First-principles data

[Boltzmann equation in r2SCAN] AgGa2AsSe2 (space group I-4m2), temperature: 300: mean ratio of phonon line width to phonon frequency at 300 K (DFT-BTE, r2SCAN) = 3.65 %
[r2SCANh] HgBeSe2 (space group I-42d): high-frequency dielectric constant ε_∞ = 7.38, minimum optical phonon frequency at q = 0 = 39 cm⁻¹, highest Γ-point phonon frequency including LO–TO splitting = 503 cm⁻¹
[r2SCAN] monoclinic HfMo2O8(11-1) slab (space group C2/c, No. 15): surface energy per unit area = 0.62 J/m²
[r2SCAN+D4] Hg3Cl2 (space group Fdd2, No. 43): heat of formation = -0.53 eV/atom
[r2SCAN] Nb5Ge (space group Cmmm, No. 65): r2SCAN pairing gap variation over the Fermi surface, with spin-orbit correction if any = 43 %, clean-limit λ_L (r2SCAN, SOC-corrected where applicable) = 66 nm, ξ_clean (r²SCAN, incl. spin-orbit coupling correction, if any) = 151 nm, r2SCAN λ⟨ω²⟩ with spin-orbit correction where applied = 202 meV², logarithmic average phonon frequency ω_log in r2SCAN, including any spin-orbit correction = 16.3 meV
[Boltzmann equation in r2SCAN+rVV10] Zn4Se3S (space group P-43m, No. 215), temperature: 300: BTE-calculated mean phonon thermal conductivity κ_ph at 300 K using the r²SCAN functional = 17.80 W m-1 K-1, r2SCAN BTE phonon thermal conductivity κ_ph in the direction of poorest heat conduction at 300 K = 17.80 W m-1 K-1, ratio of maximum to minimum directional lattice thermal conductivity at 300 K from the Boltzmann transport equation with the r2SCAN functional = 1.00, mean ratio of phonon line width to phonon frequency at 300 K (DFT-BTE, r2SCAN) = 1.30 %, off-diagonal fraction κ_OD/κ_L at 300 K (BTE, r2SCAN) = 2.00 %
[strained cells' stresses (r2SCAN+rVV10)] hexagonal Al4SiC4: longitudinal modulus M passed to AMSET = 362 GPa
[r2SCAN+DMFT at 600 K with a fixed double counting, paramagnetic, from the conductivity under 0.5 eV] Fe5Ni7 (space group P4/mmm, No. 123), double counting: fixed, bands: r2scan, kelvin: 600, wavelength: 5000: ħω_p (DMFT, σ(ω) integrated from 0 to 0.5 eV) = 5.22 eV
[r2SCAN+rVV10] Ba4GeP4 (space group P-43n, No. 218): atomic volume = 31.2 Å^3/atom
[PBEsol] Li4Sr2MgSi2N6 (space group C2/m, No. 12), temperature: 300: κ_lat,c (300 K, BTE, PBEsol) = 3.34 W m-1 K-1
[PBEsol] HfZr3 (space group P63/mmc, No. 194): bulk modulus K = 103 GPa
[r2SCAN+rVV10] cubic double perovskite Sr2AlNbO6(100) slab: surface energy per unit area = 1.58 J/m²
[DD-r2SCANH with spin-orbit coupling] InAlO3 (space group P63/mmc, No. 194): theoretical band-gap energy = 5.44 eV
[optB86b-vdW] Sn5Te6 (space group R-3m, No. 166): atomic volume = 32.0 Å^3/atom
[r2SCAN] Ti5O2 (space group C2/m, No. 12): atomic volume = 12.9 Å^3/atom
[r2SCANh] CuZn2AlS4 (space group I-42m, No. 121): net spin moment = 0.00 μB per atom